Calculated properties

RbMnW2O8 (C2/m)
functional: r²SCAN + SOC
orbital moment of Mn with magnetisation in the [1 0 −0.88] direction: -0.046 Bohr magnetons
orbital magnetic moment of manganese with spins along [1 −1 2]: -0.015 Bohr magnetons

bismuth tetratitanate (C2/c), titanium self-interstitial, in the growth limit that most favours this defect
functional: r²SCAN with HSE06 band edges
remark: further charges may be stable
formation energy with the Fermi level at midgap: -0.16 eV

CuInW2O8 (C2/c), tungsten-site niobium, in the growth limit that most favours this defect
functional: r²SCAN with HSE06 band edges
formation energy with the Fermi level at midgap: -0.04 eV

ScTiAg4 (P4/mmm)
functional: r²SCAN + SOC
titanium orbital moment m_orb for S ∥ c: 0.011 Bohr magnetons

Y3NiPt2In3 (P-62m)
functional: DFT-r2SCAN
lowest plasmon excitation energy: 13.04 eV
width of the photon-energy range with hyperbolic dispersion: 0.00 eV

V3MoRh2 (Cmmm)
functional: r²SCAN + SOC
MAE/V: 0.0044 MJ/m³
E_MCA: 0.0008 meV per magnetic atom

marokite (CaMn2O4)
functional: DFT-r2SCAN
site-averaged Mn spin moment (incl. induced contributions): 3.93 Bohr magnetons

AgNiAuF6 (P-31c), 197Au Mössbauer spectrum
functional: DFT-r2SCAN
quadrupole splitting (QS) at the Au site: 0.18 mm/s
principal component of the electric field gradient at the gold site: 1.70 ×10²¹ V/m²
EFG asymmetry parameter η at the Au site: 0.00

LaCo2SbAs (P4/nmm)
functional: r²SCAN + SOC
MAE/V: 0.30 MJ/m³
E_MCA: 0.17 meV per magnetic atom

zinc monoxide, zinc-site indium
functional: DFT-HSE06
remark: further charges may be stable
(1+/0) level relative to the valence band maximum: 2.49 eV
lab value: ZnO (P63mc): defect level below the conduction band = 63.2 meV (for In, donor, In on Zn site, photoluminescence)

Ba6CuAu (P-31c), 197Au Mössbauer spectrum
functional: DFT-r2SCAN
EFG asymmetry parameter η at the Au site: 0.00

zinc-blende CdTe (F-43m), interstitial Ti, in the growth that favours it most
functional: r²SCAN+rVV10 with HSE06 band edges
remark: further charges may be stable
ΔE_f(q = +4) with the Fermi energy at the VBM: -0.09 eV
ΔE_f(q = +3) with the Fermi energy at the VBM: -0.36 eV
ΔE_f(q = +2) with the Fermi energy at the VBM: -0.01 eV

VOF3 (Pc)
functional: r²SCAN+rVV10
one-dimensional r.m.s. amplitude of vibration of vanadium atoms at 0 K: 0.043 angstrom
one-dimensional r.m.s. amplitude of vibration of oxygen atoms at 0 K: 0.064 angstrom
one-dimensional r.m.s. amplitude of vibration of fluorine atoms at 0 K: 0.068 angstrom

3R-copper(I) ferrite
functional: r²SCAN0
computed minimum direct band gap: 2.98 eV

scandium tantalate (110) (P2/c)/lead sulfide (110) (Fm-3m) heterojunction
functional: r²SCAN+rVV10 with HSE06 band edges
remark: this method missed its lab check
conduction band step from PbS to ScTaO4: 2.04 eV

Mg2NiRh5B2 (P4/mbm)
functional: r²SCAN + SOC
MAE/V: 0.74 MJ/m³
E_MCA: 0.58 meV per magnetic atom

Y2IrAl4Ge2 (I4/mmm)
functional: DFT-r2SCAN
principal component of the electric field gradient at the iridium site: 13.6 ×10²¹ V/m²
EFG asymmetry parameter η at the Ir site: 0.00
absolute value of eQV_zz/h at the iridium nucleus: 269 MHz
highest NQR transition frequency for Ir: 134 MHz

Cd2Si2AsP3 (C2)
functional: DFT-r2SCAN
one-dimensional r.m.s. amplitude of vibration of cadmium atoms at 298 K: 0.111 angstrom
one-dimensional r.m.s. amplitude of vibration of silicon atoms at 298 K: 0.082 angstrom
one-dimensional r.m.s. amplitude of vibration of arsenic atoms at 298 K: 0.088 angstrom
one-dimensional r.m.s. amplitude of vibration of phosphorus atoms at 298 K: 0.087 angstrom

Zr2V2C3 (C2/m), neutral zirconium-site vacancy, Zr-rich
functional: DFT-r2SCAN
remark: ends as V on Zr's site, 4.4 Å from a vacancy of V
change in total magnetic moment: 0.0 Bohr magnetons

SmPtAl (Pnma)
functional: DFT-r2SCAN
principal component of the electric field gradient at the platinum site: 33.5 ×10²¹ V/m²
EFG asymmetry parameter η at the Pt site: 0.33

Sr2IrPt3Sb4 (P-4m2)
functional: DFT-r2SCAN
absolute value of eQV_zz/h at the iridium nucleus: 21.0 MHz
highest NQR transition frequency for Ir: 10.5 MHz

TiCu2 (Cmcm), Ti 2p core level, reference: titanium, in space group 194
functional: DFT-r2SCAN
core-level binding energy shift: 0.21 eV
screening correction to the initial-state core-level shift: -0.12 eV

Ca2NiIr3 (R-3m)
functional: DFT-r2SCAN
principal component of the electric field gradient at the nickel site: -0.08 ×10²¹ V/m²
EFG asymmetry parameter η at the Ni site: 0.00

CaScAlSiO6 (C2), electrons
functional: HSE06 + SOC
thermoelectric power (TEP) at 900 K with doping of 1e+18 per cubic centimetre: -810 μV/K
thermoelectric power (TEP) at 900 K with doping of 1e+19 per cubic centimetre: -611 μV/K
thermoelectric power (TEP) at 900 K with doping of 1e+20 per cubic centimetre: -413 μV/K
thermoelectric power (TEP) at 900 K with doping of 1e+21 per cubic centimetre: -213 μV/K